Computed values

* native molybdenum oxide, modeled as amorphous MoO$_3$ with 4.1 OH groups per nm², compared with amorphous SiO$_2$ with 4.1 OH groups per nm², initial uptake of (benzene)(1,3-cyclohexadiene)ruthenium with no inhibitor, precursor at 10 Pa: transition-state theory on r2SCAN+rVV10 (no better than guessing on published processes) (remark: this method missed its lab check on sticking probabilities; first steps on ideal surfaces, not a film's selectivity; one patch of a glass that a learned potential made; the limits are for a further step that takes 1 s or no time; the slab has a lower form; this approach missed its lab check on selectivity; uptake on SiO2 may be too low; uptake on oxidised Mo is rough) lower limit of log10 of the uptake rate on oxidized Mo over that on SiO$_2$ at 150 °C 1.6, lower limit of log10 of the uptake rate on oxidized Mo over that on SiO$_2$ at 250 °C -2.8, lower limit of log10 of the uptake rate on oxidized Mo over that on SiO$_2$ at 350 °C -3.3, upper limit of log10 of the uptake rate on oxidized Mo over that on SiO$_2$ at 150 °C 4.2, upper limit of log10 of the uptake rate on oxidized Mo over that on SiO$_2$ at 250 °C 7.1, upper limit of log10 of the uptake rate on oxidized Mo over that on SiO$_2$ at 350 °C 5.2